Calculations on holes in ordered MgSn0.5Ge0.5N2 (Pmn21, orthorhombic) with r²SCAN with spin–orbit coupling yield a thermopower at 300 K for a doping level of 1e+18 cm⁻³ of 679 μV/K, a thermopower at 300 K for a doping level of 1e+19 cm⁻³ of 481 μV/K, a thermopower at 300 K for a doping level of 1e+20 cm⁻³ of 290 μV/K and a thermopower at 300 K for a doping level of 1e+21 cm⁻³ of 136 μV/K.
Calculations on electrons in LiLa2VO6 (P-1, triclinic) with r²SCAN with spin–orbit coupling (remark: The electrons are so heavy that they may hop rather than move in bands, which the calculation assumes) yield a thermopower at 300 K for a doping level of 1e+18 cm⁻³ of -780 μV/K, a thermopower at 300 K for a doping level of 1e+19 cm⁻³ of -582 μV/K, a thermopower at 300 K for a doping level of 1e+20 cm⁻³ of -384 μV/K and a thermopower at 300 K for a doping level of 1e+21 cm⁻³ of -185 μV/K.
With r²SCAN with spin–orbit coupling, we obtain for holes in MgMoTeO6 (P21212) a thermopower at 300 K for a doping level of 1e+18 cm⁻³ of 784 μV/K, a thermopower at 300 K for a doping level of 1e+19 cm⁻³ of 586 μV/K, a thermopower at 300 K for a doping level of 1e+20 cm⁻³ of 388 μV/K and a thermopower at 300 K for a doping level of 1e+21 cm⁻³ of 196 μV/K.
With HSE06 with spin–orbit coupling, we obtain for electrons in LaAg3Se3 (R-3, rhombohedral) a thermopower at 300 K for a doping level of 1e+18 cm⁻³ of -287 μV/K, a thermopower at 300 K for a doping level of 1e+19 cm⁻³ of -117 μV/K and a thermopower at 300 K for a doping level of 1e+20 cm⁻³ of -32 μV/K.